Simulation summary

We ran DFT (PBEsol) on cubic MnAgK₂F₆ (Fm3̄m) and found that its D(E) averaged from about 0.2 eV below to about 0.2 eV above E_F is 0.198 states/eV per atom, its spin polarization around the Fermi energy is 100 % and its highest spin moment of any atom is 3.749 μB.
When cubic Fe₂Th (Fd3̄m) (collinear AFM, moments changing sign from one (001) plane to the next) is calculated with DFT (PBEsol), the D(E) averaged from about 0.2 eV below to about 0.2 eV above E_F is 1.685 states/eV per atom, the highest spin moment of any atom is 0.933 μB and the relative energy vs. the run started from ferromagnetic order is 87.23 meV per Fe atom.
We ran rev-vdW-DF2 on tetragonal ZrFe₂Si₂ (I4/mmm) (+2.4% equibiaxial strain in (001)) and found that its D(E) averaged from about 0.2 eV below to about 0.2 eV above E_F is 0.547 states/eV per atom and its half-trace of the in-plane stress tensor (compression negative) is 6.593 GPa.
We ran DFT (PBE) on orthorhombic ordered TaW₀.₅Mo₁.₅ (Amm2) ([001], [100] shear strain component = +2.25%) and found that its D(E) averaged from about 0.2 eV below to about 0.2 eV above E_F is 0.514 states/eV per atom, its E_strained − E_unstrained is 2.833 meV/atom and its shear stress is 2.447 GPa.
We ran WC on rhombohedral nickel carbide (R3̄c) and found that its D(E) averaged from about 0.2 eV below to about 0.2 eV above E_F is 0.669 states/eV per atom.
We ran DFT (PBE) on Ca2AuScO4 (P4/mmm) and found that its D(E) averaged from about 0.2 eV below to about 0.2 eV above E_F is 0.275 states/eV per atom.
When rhombohedral TiNaNBr (R3m) is calculated with DFT (PBEsol) (remark: doubtful), the D(E) averaged from about 0.2 eV below to about 0.2 eV above E_F is 0.359 states/eV per atom and the spin polarization around the Fermi energy is 38.24 %.
We ran WC on hexagonal CaNa₄CS (P6̄m2) (remark: doubtful) and found that its D(E) averaged from about 0.2 eV below to about 0.2 eV above E_F is 0.124 states/eV per atom.
We ran DFT (PBE) on monoclinic CdPdHf₄ (C2/m) (ε_[010] = -3%, uniaxial) and found that its D(E) averaged from about 0.2 eV below to about 0.2 eV above E_F is 0.472 states/eV per atom, its E_strained − E_unstrained is 7.252 meV/atom and its uniaxial stress (tension positive) is -4.075 GPa.
We ran DFT (r2SCAN) on cubic Ga₃La (Pm3̄m) (remark: doubtful) and found that its D(E) averaged from about 0.2 eV below to about 0.2 eV above E_F is 0.475 states/eV per atom.
We ran DFT (PBE) on TiIrSi2 (P21/m) and found that its D(E) averaged from about 0.2 eV below to about 0.2 eV above E_F is 0.528 states/eV per atom.
When trigonal AlAg₂Co (P3m1) (ε_[112̄0] = -0.75%, uniaxial) is calculated with DFT (PBEsol), the D(E) averaged from about 0.2 eV below to about 0.2 eV above E_F is 0.650 states/eV per atom, the ⟨v_F⟩ is 3.891 10⁵ m/s, the spin polarization around the Fermi energy is -38.26 %, the E_strained − E_unstrained is 0.352 meV/atom and the uniaxial stress (tension positive) is -1.004 GPa.
We ran WC on rhombohedral Zr₄C₃N (R3̄m) and found that its D(E) averaged from about 0.2 eV below to about 0.2 eV above E_F is 0.167 states/eV per atom.
We ran DFT (LDA) on trigonal SnSeTe (P3m1) and found that its D(E) averaged from about 0.2 eV below to about 0.2 eV above E_F is 0.500 states/eV per atom and its ⟨v_F⟩ is 8.004 10⁵ m/s.
When tetragonal Tl₃In₃LuMg (P4̄m2) (+1% equibiaxial strain in (001)) is calculated with DFT (r2SCAN), the D(E) averaged from about 0.2 eV below to about 0.2 eV above E_F is 0.499 states/eV per atom.
When trigonal MoTiN₂ (P3̄m1) is calculated with vdW-DF2, the D(E) averaged from about 0.2 eV below to about 0.2 eV above E_F is 0.394 states/eV per atom and the ⟨v_F⟩ is 3.196 10⁵ m/s.
We ran DFT (r2SCAN) on trigonal TiZrNbO₆ (P3m1) and found that its D(E) averaged from about 0.2 eV below to about 0.2 eV above E_F is 0.487 states/eV per atom, its spin polarization around the Fermi energy is 100 % and its highest spin moment of any atom is 0.514 μB.
When PdNiGe2 (Pmn21) (+1% uniaxial strain along [001], other dimensions held) is calculated with DFT (PBE), the D(E) averaged from about 0.2 eV below to about 0.2 eV above E_F is 0.342 states/eV per atom, the E_strained − E_unstrained is 0.801 meV/atom and the uniaxial stress (tension positive) is 1.599 GPa.
When WMo (Cmme) (+1.6% biaxial strain in the (001) plane) is calculated with DFT (PBE), the D(E) averaged from about 0.2 eV below to about 0.2 eV above E_F is 0.550 states/eV per atom.
We ran DFT (PBEsol) on hexagonal nickel(II) telluride (P6₃/mmc) (with the lattice vectors of TiTe) (remark: doubtful) and found that its D(E) averaged from about 0.2 eV below to about 0.2 eV above E_F is 1.039 states/eV per atom and its ⟨v_F⟩ is 3.425 10⁵ m/s.
When tetragonal tungsten disilicide is calculated with rSCAN, the D(E) averaged from about 0.2 eV below to about 0.2 eV above E_F is 0.073 states/eV per atom.
When Rb2Ba3Sr3 (R3m) is calculated with DFT (PBE), the D(E) averaged from about 0.2 eV below to about 0.2 eV above E_F is 1.450 states/eV per atom.
We ran DFT (r2SCAN) on hexagonal tantalum nitride (P6₃mc) and found that its D(E) averaged from about 0.2 eV below to about 0.2 eV above E_F is 0.186 states/eV per atom, its isotropic shear modulus μ (Hill approximation) is 78.75 GPa, its aggregate Young's modulus Y (VRH) is 214.9 GPa, its elastic tensor component C11 is 346.7 GPa, its elastic tensor component C12 is 173.4 GPa and its elastic tensor component C13 is 217.2 GPa. In experiments on TaN (hcp), the Young's modulus is 575.6 GPa.
We ran BLYP on orthorhombic ordered Ti₀.₅Hf₀.₅ (Pmm2) and found that its D(E) averaged from about 0.2 eV below to about 0.2 eV above E_F is 0.975 states/eV per atom.
We ran BLYP on AlB2-type VB2 (P6/mmm) (-3% biaxial strain in the (0001) plane, other dimensions held) and found that its D(E) averaged from about 0.2 eV below to about 0.2 eV above E_F is 0.460 states/eV per atom, its ⟨v_F⟩ is 4.551 10⁵ m/s, its E_strained − E_unstrained is 35.55 meV/atom and its half-trace of the in-plane stress tensor (compression negative) is -24.93 GPa.
When Cu2GaAl2 (P3m1) (at 6 GPa) is calculated with LAK, the D(E) averaged from about 0.2 eV below to about 0.2 eV above E_F is 0.212 states/eV per atom.
We ran r²SCAN+rVV10 on Sr2N (R-3m) and found that its D(E) averaged from about 0.2 eV below to about 0.2 eV above E_F is 0.294 states/eV per atom and its ⟨v_F⟩ is 5.070 10⁵ m/s.
We ran DFT (r2SCAN) on PtGe (F-43m) (at 4 GPa) and found that its D(E) averaged from about 0.2 eV below to about 0.2 eV above E_F is 0.398 states/eV per atom, its ⟨v_F⟩ is 10.02 10⁵ m/s, its elastic tensor component C11 is 130.5 GPa, its elastic tensor component C12 is 135.6 GPa and its elastic tensor component C44 is -7.46 GPa.
When tetragonal ordered NiGa₀.₅Al₀.₅ (P4/mmm) (-1% equibiaxial strain in (110)) is calculated with DFT (PBE), the D(E) averaged from about 0.2 eV below to about 0.2 eV above E_F is 0.424 states/eV per atom, the ⟨v_F⟩ is 6.911 10⁵ m/s, the E_strained − E_unstrained is 1.094 meV/atom and the half-trace of the in-plane stress tensor (compression negative) is -1.328 GPa.
We ran DFT (LDA) on orthorhombic CrMgPBr (Pmm2) ([010], [001] shear strain component = +3%) and found that its D(E) averaged from about 0.2 eV below to about 0.2 eV above E_F is 0.373 states/eV per atom, its ⟨v_F⟩ is 3.044 10⁵ m/s, its spin polarization around the Fermi energy is 99.73 %, its highest spin moment of any atom is 3.593 μB, its E_strained − E_unstrained is 0.912 meV/atom and its shear stress is 0.416 GPa.
When AuCuIn8 (C222) is calculated with rSCAN (remark: doubtful: the k-mesh, or the interpolation on it, may be too coarse), the D(E) averaged from about 0.2 eV below to about 0.2 eV above E_F is 0.366 states/eV per atom.
We ran DFT (PBEsol) on tetragonal IrLaSi₃ (I4mm) and found that its D(E) averaged from about 0.2 eV below to about 0.2 eV above E_F is 0.297 states/eV per atom.